DFT results

PBEsol run on InGaAs2 (P-4m2), neutral As interstitial, 24-atom cell, from the pure elements finished: defect formation enthalpy ΔH_f = 2.5 eV
PBEsol run on SnPtS₄ (C2/m), two-dimensional structure, 2-layer finished: E_vac − E_CBM = 5.1 eV
PET-OMat-S (machine-learned potential) run on Pt₂SiGe (Pmc2₁) finished: lowest zone-center optical phonon frequency (negative if imaginary) = -33.42 cm⁻¹
PBEsol run on CoPtNi (I4mm), (110) surface, 7.4 Å film finished: surface formation energy = 2.5 J/m2
PBEsol run on Au3Ag5 (P-6m2), neutral Ag vacancy (site 1 of 3), 24-atom cell, Ag-rich (remark: doubtful: it includes the strain energy of another functional's geometry) finished: defect formation enthalpy ΔH_f = 1.4 eV
r2SCAN run on Sn4Ge2Se3Te3 (Pm) finished: length of lattice vector a = 7.366 Å, lattice parameter b = 4.257 Å, c-axis length = 11.11 Å
LDA run on BCT-ZnO(100), 5.6-Å-thick slab finished: ionisation energy = 5.7 eV [lab value: ZnO (P63mc): ionisation energy 7.47 eV]
PET-MAD-S 1.6 (machine-learned potential) run on Zn₂Cd₄Se₃Te₃ (Cm) finished: G_VRH = 16.61 GPa, VRH-averaged elastic modulus E = 44.35 GPa, maximum phonon frequency at Γ (simulation cell) = 203.9 cm⁻¹, E_mix (ref. Cd₂SeTe and Zn₂SeTe, both P3m1) = 2.310 meV atom⁻¹
vdW-DF run on PtPd₂NiGe₄ (Pm), As atom occupying a Ge lattice site (AsGe) (next to 2 Ni, 3 Pd and 1 Pt), dopant: As, 12.5% finished: density of states within about 0.4 eV of the Fermi energy = 0.352 states/eV per atom
MACE-MPA-0+D3(BJ) (machine-learned potential) run on MgGeO₃ (Cm) finished: G_VRH = 55.65 GPa, VRH-averaged elastic modulus E = 144.6 GPa, Poisson's ratio from the Hill-averaged bulk and shear moduli = 0.299
PBEsol run on Li₂InGa₂As (P3m1), Ge atom occupying a Ga lattice site (GeGa) (next to 1 As, 3 In and 3 Li), substituted fraction x = 1/12 finished: substitution energy E_sub = 0.2 eV
rVV10 run on omega-phase Zr(0001), 5.2-Å-thick slab (remark: doubtful: it includes the strain energy of another functional's geometry) finished: surface formation energy = 2.3 J/m2 [lab value: Zr (α (hcp), P63/mmc): mean surface energy 1.9 J/m²]
PET-OMAD-S (machine-learned potential) run on GeSi₉ (R3m), neutral missing Si atom (VSi) (site 4 of 9), 30-atom simulation cell, Si-rich chemical potentials (remark: doubtful: this method may have relaxed the cell to another structure than the given one) finished: defect formation enthalpy ΔH_f = 3.2 eV
PBEsol run on TaNbN₂(100) (Imm2), 8.7-Å-thick slab finished: work function Φ = 4.9 eV
PBE run on CdCuGe (Ima2), (010) surface, 6.3 Å film finished: work function Φ = 4.2 eV
BLYP run on PdSn4, (110) film, about 8 Å thick, with Pb for the outermost Sn finished: work function Φ = 3.6 eV